Calculated properties

r²SCAN+rVV10 run on Al3FeSi2Zr3(10-10) surface [P-62m], 22.8 Å thick finished: near-Fermi-level density of states (DOS, window half-width ≈ 0.2 eV) = 0.499 states/eV per atom
GAM run on Y2PTe [R-3m] finished: near-Fermi-level density of states (DOS, window half-width ≈ 0.2 eV) = 0.382 states/eV per atom, ⟨v_F⟩ = 5.689 10⁵ m/s